Within ωB97M-V/C-PCM//B3LYP-D4, the aqueous oxidation of the Si-Si bond of SiF3-SiH2BH3⁻ (a cluster model of boron-doped silicon) by H2O2 (with 3 extra water molecules treated explicitly, 1 mol L⁻¹ etchant, oxidation via a multistep mechanism) (remark: this method missed its lab check; in ωB97M-V/SMD it lies below a neighboring minimum, so is no barrier from that side) is found to have a ΔG_TS1 referenced to the separate reactants (Si–O bond making and H transfer, T = 25 °C) of 57.7 kJ mol⁻¹.

Within r2SCAN on HSE06 geometries, P substituting for O in c-indium oxide (charge +2, spin 1/2, about C1 symmetry, nucleus: P with 1 O at 1.61 Å and 3 In at 2.36 to 2.74 Å, part of the defect and with the most spin) (remark: this charge is never the stable one; the isotropic part lacks core polarization) is found to have an isotropic hfcc a(³¹P) of 213 MHz and a dipolar ³¹P hyperfine coupling T (A∥ = A_iso + 2T) of 217 MHz.

the wet-etch step in which HF in water breaks the Si-Ge bond of the SiGe cluster model Si(OH)2F-GeH3 (1 M etchant, 3 more waters treated explicitly, associative channel) was studied in LC-ωPBE-D3(BJ)/SMD//B3LYP-D4 (remark: this method missed its lab check; in ωB97M-V/SMD it lies below a neighboring minimum, so is no barrier from that side), where its free energy at 25 °C of the third activated complex (2 hydrogen transfers) with the separated reactants taken as zero equals 60.5 kJ mol⁻¹.

Within r2SCAN+rVV10, the etch step *SbH2 + *SbH → *Sb + SbH3(g) (SbH3 forming from SbH2 and a neighbouring SbH; once the site has reacted with 3 HCl) on pristine GaSb(110) (1.58 nm² surface cell) (remark: other bonds change too; the initial surface may have a lower form) is found to have a zero point correction to the reaction energy (separated products) of -0.04 eV.

The reaction Si-Si + HCl → Si-Cl + H-Si of one molecule with one Si-Si bond in a-Si:H with C_H = 10 at.% (simulation cell: H12Si108) (typical single bond, r = 2.29 Å, attacked Si (1 H, 3 Si), leaving Si (4 Si, at 103°, 113° and 123° to the bond)) was studied in r2SCAN+rVV10 (remark: a learned potential made the glass; some cells of the glass have a lower form; the attacked bond doesn't fully break), where its ΔE_ZPE at the TS (vs. free gas + empty glass) equals -0.04 eV.

The band of the O-H stretch of OH bonded to Hf and Si (one mode per cell) at the reacting site after the step O-HfBr3* + H2O → O-HfBr2(OH)* + HBr (earlier: HfBr4 binds at O-H and loses Br as HBr) on low-cristobalite SiO2(101) (single-silanol coverage: 4.9 nm⁻²) (cell area 1.6 nm²) was studied in r2SCAN+rVV10 (remark: the product may have lower forms), where its mean bond distance of the stretching bonds equals 0.966 Å and its bond-parallel Cartesian force constant k_∥ between the two bonded atoms equals 47.6 eV/Å².

Within HSE06 ΔSCF on r2SCAN+rVV10 geometries, a C atom (bonded to H, 2 C and N; one of 2 alike) of intact adsorbed SiH3(NiPr2) on clean AlN(10-10) surface (areal coverage of 1.08 per square nanometer) (remark: not checked against measurements; at best metastable, as a reacted form is lower) is found to have a core-level C 1s binding-energy shift (relative to C bonded to H, N and 2 C in gaseous SiH3(NiPr2)) of 0.06 eV.

an O vacancy near the interface of amorphous La2O3 on amorphous HfO2 (0.4 Å into the amorphous HfO2 from interface 2, at a site bonded to 3 Hf + 1 La) was studied in r2SCAN (remark: one site in one model; not converged with the cell's size; the same calculation in HSE06 missed its lab check), where its effective correlation energy U_eff at charge state 0 equals 0.62 eV and its effective correlation energy U_eff at charge state -1 equals 0.21 eV.

the gas-phase ion-pair formation e⁻ + InH(NMe2)2 → InH(NMe2)⁻ + NMe2⁺ (rearranged) + e⁻ was studied in PBE0-D3(BJ)//ωB97X-D3(BJ) (remark: not checked against measurements), where its thermodynamic threshold (T = 0 K) equals 6.62 eV.

Within HSE06 ΔSCF on r2SCAN+rVV10 geometries, an Al atom (bonded to 3 Cl, and to 2 O of the surface) of intact adsorbed AlCl3 on bare, unpassivated amorphous Al2O3 (areal coverage of 0.90 per square nanometer) (remark: its lab check passed, but had no case like this; one small patch, and a learned potential made the glass; partly dissociated, with a bond stretched by over 18%; its calibration, in a metal, may not carry over; a bond of the surface opens) is found to have a BE(Al 2p3/2) relative to E_vac of the surface prior to adsorption (single-line experimental calibration) of 81.15 eV.

Within HSE06, B substituting for Te in ZnTe (zinc telluride) is found to have a distance between B and its nearest neighbor Zn in the +1 charge state of 2.21 Å, a B off-site displacement, q = +1 of 0.79 Å, a distance between B and its nearest neighbor Zn in the 0 charge state of 2.08 Å and a B off-site displacement, q = 0 of 0.60 Å.

Within PBEsol on HSE06 geometries, Te substituting for O in ZnO (zinc oxide) (charge +1, spin 1/2, about C1 symmetry, nucleus: O with 4 Zn at 1.94 to 1.99 Å, 3.25 Å from the atom with the most spin) is found to have a Fermi contact hyperfine coupling a_iso of ¹⁷O of -6.66 MHz, a ¹⁷O anisotropic HFCC A_aniso (A∥ = A_iso + 2A_aniso) of -5.90 MHz, a nuclear quadrupole coupling constant of ¹⁷O of -1.66 MHz and a net spin within the atom's Voronoi cell of 0.036 electrons.

Within rev-vdW-DF2, the reaction Ir(cod)(Cp)* + O* → Ir(cyclo[CCHCHCHCH])(cod)* + OH* on Ir(211) precovered with 7.7 O per nm² (1.82 nm² cell, cod: 1,5-cyclooctadiene) (remark: this method missed its lab check on clean surfaces' barriers; the barrier may be too low, as DFT didn't follow the whole path) is found to have a ΔE‡ from the separately adsorbed reactants of 0.73 eV.

Within transition-state theory on r2SCAN+rVV10, a single W adatom on Ta(110) with Pt in a quarter of its top layer (remark: not checked against measurements; the added element's arrangement is assumed; the prefactor is assumed, and may be tenfold off) is found to have a site-exchange rate per path with a top-layer atom, 25 °C of 1.3e-08 s⁻¹, a site-exchange rate per path with a top-layer atom, 100 °C of 0.00017 s⁻¹, a site-exchange rate per path with a top-layer atom, 250 °C of 8.5 s⁻¹ and a site-exchange rate per path with a top-layer atom, 400 °C of 3400 s⁻¹.

An O atom (bonded to 2 Ga and 1 Zn; 3.11 Å from the defect) at an O vacancy (charge 0; the missing O was bonded to 2 Ga and 1 Zn; nearest metals Ga at 1.4 Å, Zn at 1.7 Å, Ga at 1.8 Å, Zn at 3.3 Å and Ga at 3.5 Å) in gallium zinc oxide (amorphous, 2 Ga per 1 Zn) was studied in LAK on r2SCAN geometries (remark: such values missed their lab check; a learned potential made the glass), where its nuclear quadrupole coupling constant C_Q of ¹⁷O equals 4.72 MHz.

Within r2SCAN+rVV10, an O vacancy near the interface of amorphous Al2O3 on monolayer MoS2 (2.8 Å from interface 2 in a-Al2O3, coordinated by 3 Al) (remark: one site in one model; shallow levels aren't counted; a nearby site is lower; a lower state of another sort isn't counted; a lower structure may be missing) is found to have a thermodynamically stable charge state over the entire 1L-MoS2 band gap of 2 e.

Vacancy-mediated Zn diffusion in Ta2N (ditantalum nitride) (space group P-31m) (substituting for Ta, as a complex with a vacant Ta site) was studied in RPBE on r2SCAN geometries (remark: not checked against measurements), where its vacancy–solute binding energy, positive for attraction equals 0.21 eV.

A Ga atom (bonded to 4 O at 1.85 to 1.92 Å) in amorphous In-Ga-Zn oxide (In:Ga:Zn = 2:1:1) (defect-free, quenched sample 8) was studied in r2SCAN with semicore states (remark: such values missed their lab check; a learned potential made the glass), where its ⁷¹Ga quadrupole coupling constant (C_Q) equals -17.6 MHz.

the aqueous cleavage of the Ge-Si bond of Ge(OH)F2-SiH3 (a cluster model of SiGe) by HF2⁻ (3 further explicit waters, etchant at 1 mol/L, associative path) was studied in ωB97M-V/SMD//B3LYP-D4 (remark: this method missed its lab check; ωB97M-V's barriers for Ge and SiGe are far above those from measured etch rates), where its largest free energy barrier at 25 °C measured from the reactants or any preceding on- or off-pathway minimum equals 150.3 kJ mol⁻¹, its log10 of the per-bond transition state theory rate in s⁻¹ at 25 °C in 1 M etchant equals -13.5 and its log_10 of the second-order transition-state theory rate constant per bond in M⁻¹ s⁻¹ (25 °C, dilute limit) equals -13.0.

The band of the umbrella of CH3 bonded to N (mixed with the antisymmetric deformation of CH3 bonded to Si; 2 modes per cell) at the reacting site after the step SiMe3(NMe2) → SiMe3* + NMe2* on clean Rh(111) (cell area 1.0 nm²) was studied in r2SCAN+rVV10 (remark: such values missed their lab check in r2SCAN+rVV10; the product may have lower forms), where its harmonic wave number of the lowest-energy mode in the band equals 1408 cm^-1 and its highest harmonic frequency in the band equals 1434 cm^-1.

C11b MoSi2 (103)[010] symmetric tilt grain boundary containing interstitial H (one segregated atom for every 0.99 nm² of boundary) was studied in PBEsol (remark: not checked against measurements), where its segregation energy at the most stable site, relative to an interstitial site in bulk MoSi2 (negative = favourable) equals 0.04 eV.

N substituting for O in zircon-type ZrSiO4 (total spin moment of 1 μB in the +2 charge state and 0 μB in the +1 charge state, with a metastable structure in the +2 charge state) was studied in HISS + one-dimensional multiphonon theory with HSE06 coupling (remark: one charge is never the lowest (negative U); the same atoms are lower as another defect; from an extrapolated curve; such values missed their lab check badly, and real capture can be far faster), where its direct nonradiative multiphonon hole capture cross section at T = 300 K, initial charge state +1 equals 4.8e-18 cm².

Within CCSD(T) with measured sublimation enthalpies, the reaction MoCp(CO)2(NO)(g) + 8/3 O3(g) → Mo(s) + 4 CO2(g) + 3 CO(g) + 5/2 H2(g) + 1/2 N2(g) is found to have a ΔH(298 K) of reaction of -21.63 eV.

Within rev-vdW-DF2, SiH4 adsorbed on Si-terminated CoSi2(111) precovered with 4.0 cyclopentadienyl (Cp) per nm² (surface cell area 1.49 nm²) (remark: the layer has a lower arrangement that the search missed) is found to have a r(Si–H) within the adsorbate of 1.49 Å.